When Ru2Al9 (space group P21/c) is calculated with DFT-r2SCAN, the n(Ru 4d) per atom summed over filled states is 7.8, the ruthenium 4d band centre (filled states only, Fermi level at zero) is -2.67 eV, the n(Al 3p) per atom summed over filled states is 2.0 and the aluminum 3p band centre (filled states only, Fermi level at zero) is -3.69 eV. We ran DFT-r2SCAN on Pt3InSb2 (space group Cmcm, No. 63) and found that its average atomic basin volume of platinum from Bader analysis is 21.6 Å^3, its average atomic basin volume of indium from Bader analysis is 17.7 Å^3 and its average atomic basin volume of antimony from Bader analysis is 20.3 Å^3. We ran r2SCAN+U on Sc6NpO12 (space group R-3) and found that its magnetic moment at the Np site is 1.04 Bohr magnetons. We ran r2SCAN+SOC on C16H18Cl2N4 (space group P-1, No. 2) and found that its spin splitting of the valence band is 0.00 meV, its valence-band linear Rashba/Dresselhaus spin-splitting coefficient is 0.00 eV Å, its spin-orbit-induced spin splitting in the conduction band is 0.00 meV and its conduction-band spin-splitting constant α is 0.00 eV Å. When K2Li2CeS4 (space group C2/m, No. 12) is calculated with r2SCAN+SOC, the r²SCAN bandgap including SOC is 1.23 eV. We ran DFT-r2SCAN on Li3MnPtO6 (space group C2, No. 5) and found that its shortest Mn–O bond length is 1.89 Å, its shortest Pt–O bond length is 1.96 Å and its shortest Li–O bond length is 2.03 Å. We ran r2SCAN+rVV10 on BaCdGeS4 (space group Fdd2, No. 43) and found that its formation energy relative to the convex hull is 0.0 meV/atom, its cohesive energy (E_coh) is 4.05 eV atom⁻¹ and its crystal density is 4.06 g/cm³. In the lab, it shows a density of 4.056 g/cm³ (orthorhombic, X-ray density). When C18H12Cl3OP (space group P-1) is calculated with r2SCAN+rVV10, the computed direct band gap is 3.75 eV. We ran r2SCAN+rVV10 on La5Sn2Te2 (space group Cmce, No. 64) and found that its volume per atom is 32.7 Å3/atom. When In3Te (space group R-3m, No. 166) is calculated with r2SCAN+rVV10, the reflectance at 450 nm is 69 %, the reflectance at 550 nm is 70 %, the reflectance at 633 nm is 70 % and the reflectance at 650 nm is 70 %. When LuNi2B2C (space group I4/mmm) is calculated with DFT-r2SCAN, the CIELAB lightness is 76, the CIELAB red-green coordinate a* is 4, the yellowness (b*) is 2 and the CIELAB chroma C* is 5. When Pd6Sn2Ge (space group P-62m, No. 189) is calculated with DFT-r2SCAN, the computed energy band gap is 0.00 eV. We ran DFT-r2SCAN on TiWB3 (space group Cmcm, No. 63) and found that its E_form is -0.82 eV atom⁻¹. We ran DFT-r2SCAN on Sc3S4 (space group C2/m, No. 12) and found that its elastic stiffness constant C46 is 5.2 GPa. When HgCdF6 (space group R-3) is calculated with DFT-HSE06, the maximum magnitude of the atomic-sphere moment μ(Hg) is 0.60 Bohr magnetons and the maximum magnitude of the atomic-sphere moment μ(F) is 0.23 Bohr magnetons. When La6Ru2Ag (space group C2/m, No. 12) is calculated with DFT-r2SCAN, the bulk modulus B0 is 43 GPa. We ran DFT-r2SCAN on Sc2MgZr (space group R3m, No. 160) and found that its mean Bader charge on scandium atoms is 0.75 e, its mean Bader charge on magnesium atoms is -0.40 e and its mean Bader charge on zirconium atoms is -1.10 e. We ran DFT-r2SCAN on mercury(II) metavanadate (HgV2O6) (space group Pbca, No. 61) and found that its bulk modulus B0 is 103 GPa. We ran DFT-r2SCAN on WRu7 (space group P-6m2, No. 187) and found that its CIELAB lightness is 86, its CIELAB red-green coordinate a* is -1, its yellowness (b*) is 1 and its CIELAB chroma C* is 2. We ran DFT-r2SCAN on Ta2CAs (space group P63/mmc) and found that its n(Ta 5d) per atom summed over filled states is 3.9, its tantalum 5d band centre (filled states only, Fermi level at zero) is -4.21 eV, its n(C 2p) per atom summed over filled states is 3.3, its carbon 2p band centre (filled states only, Fermi level at zero) is -5.39 eV, its n(As 4s) per atom summed over filled states is 1.5 and its arsenic 4s band centre (filled states only, Fermi level at zero) is -12.42 eV. We ran DFT-r2SCAN on La2Au4Ga3Si (space group P-4m2, No. 115) and found that its unscreened Drude plasma energy is 4.67 eV, its lowest unscreened intraband plasma energy over electric-field directions is 3.35 eV, its lowest plasmon frequency is 12.97 eV, its localised surface plasmon Q factor (−ε1/ε2) for 633 nm light is 0.07, its solar absorptivity of the opaque material is 40 % and its visible light transmittance of a 10 nm film is 26 %. We ran r2SCAN+rVV10 on C4H4BrCu3N6 (space group P-1, No. 2) and found that its n(H 1s) per atom summed over filled states is 0.6, its normalized first moment of the occupied H 1s projected density of states about the VBM is -7.80 eV, its n(Br 4p) per atom summed over filled states is 5.7 and its normalized first moment of the occupied Br 4p projected density of states about the VBM is -2.84 eV. We ran r2SCAN+rVV10 on BaPb3Te4 (space group Cmmm, No. 65) and found that its mean Bader charge on barium atoms is 1.37 e, its mean Bader charge on lead atoms is 0.79 e and its mean Bader charge on tellurium atoms is -0.94 e. We ran r2SCAN shifted to the HSE06 gap on Ba3DyRu2O9 (space group P63/mmc) (remark: 4f levels left out) and found that its computed absorption onset energy minus bandgap is 0.10 eV, its direct absorption edge (α = 10 μm⁻¹) is 1.90 eV, its α_dir(589 nm) is 3.6 per μm and its ideal solar cell efficiency η (thickness L = 0.5 μm, direct absorption) is 25.5 %. We ran r2SCAN+rVV10 on CsRbGeO2Se (space group C2/m, No. 12) and found that its formation energy relative to the convex hull is 49 meV/atom, its cohesive energy (E_coh) is 3.98 eV atom⁻¹ and its crystal density is 4.22 g/cm³. We ran DFT-HSE06 on Bi2ZnF12 (space group P-1, No. 2) and found that its computed direct band gap is 4.33 eV, its bandgap calculated with spin–orbit coupling (SOC) is 4.33 eV and its computed min. direct gap (incl. SOC) is 4.35 eV. We ran r2SCAN+rVV10 on C10H10N2NiS8 (space group P21/c, No. 14) and found that its average atomic basin volume of nitrogen from Bader analysis is 10.6 Å^3, its average atomic basin volume of hydrogen from Bader analysis is 6.5 Å^3, its average atomic basin volume of nickel from Bader analysis is 13.3 Å^3, its average atomic basin volume of carbon from Bader analysis is 9.2 Å^3 and its average atomic basin volume of sulfur from Bader analysis is 26.9 Å^3. When Ba2CdSe3 (space group Pnma, No. 62) is calculated with r2SCAN+rVV10, the electron mass parallel to the b-axis is 0.20 m₀, the a-axis electron effective mass is 0.32 m₀ and the electron effective mass me* along the c direction is 0.42 m₀. We ran r2SCAN+U on Sr4CoO6 (space group R-3c, No. 167) and found that its bulk-to-shear modulus ratio is 1.73, its speed of longitudinal sound waves is 5.80 km/s, its shear sound velocity is 3.31 km/s, its average sound velocity is 3.68 km/s, its θD is 452 K and its glass limit of κ_lat is 1.2 W/mK. We ran DFT-r2SCAN on LaCoGe3 (space group I4mm) and found that its bulk modulus B0 is 103 GPa. We ran DFT-r2SCAN on MgMn3Rh3P4 (space group P-6m2, No. 187) and found that its ρλ figure of merit along the worst transport axis is 33.3 ×10⁻¹⁶ Ω m². We ran DFT-r2SCAN on ScInTeO6 (space group P-31c) and found that its n(Te 5s) per atom summed over filled states is 0.7, its normalized first moment of the occupied Te 5s projected density of states about the VBM is -9.05 eV, its n(Te 5p) per atom summed over filled states is 1.2, its normalized first moment of the occupied Te 5p projected density of states about the VBM is -5.11 eV, its n(O 2p) per atom summed over filled states is 5.0 and its normalized first moment of the occupied O 2p projected density of states about the VBM is -2.15 eV.